Calculated properties

Crystal; Symmetry; Case; measured; Functional; Remark; Result
(100)-oriented SnSiO4 surface; P-42_1m, tetragonal; 8.9 Å thick layer; -; GGA-PBEsol; -; electron affinity χ 5.75 eV
(110)-oriented Na2LiGaAs2 surface; Cmce, orthorhombic; 9.2 Å thick layer; -; HSE06@PBE; -; calculated Eg (direct) 1.501 eV
(10-10)-oriented PdSe surface; P6_3/mmc, hexagonal; 13.3 Å thick layer; -; MACE-MPA-0 (machine-learned potential); -; surface energy γ 0.37 J/m²
Ni3Zn2O8; P63mc; neutral Zn interstitial, 26-atom cell, from the pure elements; -; GGA-PBE; -; defect formation enthalpy ΔHf -1.74 eV
Pt2GeSi; Pmma; -; -; PET-OMAD-S (machine-learned potential); -; "modulus of rigidity (Hill average) 56.34 GPa; polycrystalline Young's modulus (Hill) 152.9 GPa"
NbSiC2; P3m1, trigonal; N substitutional on C (next to 4 Si), 1 out of 16; -; GGA-PBE; -; ΔE_sub -1.10 eV
(11-20)-oriented MgCd3Te4 surface; R3m, rhombohedral; 4.6 Å thick layer; -; LDA; -; valence band maximum below the vacuum level 5.62 eV
GaAlN2; R3m, rhombohedral; -; -; BLYP; -; "calculated width of the largest electronic gap close to EF 2.869 eV; calculated ε(lowest unoccupied) − ε(highest occupied) 2.869 eV"
Zr3CN2; P-3m1, trigonal; neutral vacant Zr site (next to 3 C and 3 N), calculated in a cell of 24 atoms; -; r²SCAN; -; density of states within about 0.4 eV of the Fermi energy 0.168 states/eV per atom
BiSbSe2Te; R-3m, rhombohedral; nanosheet, 2-layer; -; PBE+D3(BJ); -; "mean nearest-neighbor separation 2.903 angstrom; out-of-plane distance between the outermost atoms 16.90 angstrom; average spacing between neighboring layers 9.756 angstrom"
MnAl2O4 spinel; Fd-3m, cubic; neutral vacant O site, 28 atoms per supercell, pure elements as reference; -; r²SCAN; doubtful; defect formation enthalpy ΔHf 6.56 eV
fluorite-type CoSi2; Fm-3m; (111) surface, 9.2 Å film; CoSi2 (Fm-3m): work function 4.4 eV; GGA-PBEsol; -; work function φ 5.22 eV
Cu2GaBi; P-6m2, hexagonal; -; -; SevenNet-l3i5 (machine-learned potential); -; E_f 0.08 eV per atom
PbSe; Cmcm, orthorhombic; nanosheet, 4-layer; bulk PbSe (phase not stated): band gap 0.26 eV (300 K, thermal band gap); PBE0@PBE; -; calculated E_gap 1.97 eV
(11-20)-oriented CuPt-ordered Ga2PAs surface; -; 9.7 Å thick layer; -; GGA-PBEsol; doubtful: it includes the strain energy of another functional's geometry; surface energy γ 0.76 J/m²
Pb5HfTi4O15; Cm, monoclinic; neutral vacant Ti site (site 2 of 4), calculated in a cell of 25 atoms; -; r²SCAN; -; "mean outward relaxation of the nearest neighbours around the defect 0.273 angstrom; greatest distance moved by any host atom 1.309 angstrom"
Ta3SbO10; Pm, monoclinic; W substitutional on Ta (site 3 of 3), 1 out of 6; -; PBEsol+U; doubtful; "total spin magnetic moment of the cell 0.333 Bohr magnetons; maximum spin magnetic moment on a single atom 0.085 Bohr magnetons"
(100)-oriented YB4 surface; P4/mbm, tetragonal; 14.0 Å thick layer; -; LDA; -; density of states within about 0.2 eV of the Fermi energy 0.212 states/eV per atom
(10-10)-oriented HfN surface; P6_3/mmc, hexagonal; 8.2 Å thick layer; -; GGA-PBEsol; -; surface energy γ 2.55 J/m²
YSc2Al2N5; R3m, rhombohedral; -; -; GGA-PBE; -; "lattice parameter a 3.147 angstrom; lattice constant c 38.16 angstrom"
SnGeSi4O12; C2, monoclinic; -; -; GGA-PBE; -; "mass per unit volume 3.214 g cm⁻³; mean nearest-neighbor separation 1.666 angstrom; lattice parameter a 14.42 angstrom; lattice parameter b 4.979 angstrom; lattice constant c 9.109 angstrom; conventional-cell β 128.5 °"
(100)-oriented Cu3Ti-type Cu3Sn surface; -; 6.4 Å thick layer; -; GGA-PBEsol; -; "mean nearest-neighbor separation 2.610 angstrom; film thickness (nucleus to nucleus) 4.769 angstrom; shortest interatomic distance 2.528 angstrom"
(11-20)-oriented YAgF4 surface; R-3m, rhombohedral; 6.0 Å thick layer; -; LDA; -; electron affinity χ 4.44 eV
(100)-oriented HfTiN surface; Cmmm, orthorhombic; 10.4 Å thick layer; -; RPBE; -; work function φ 3.45 eV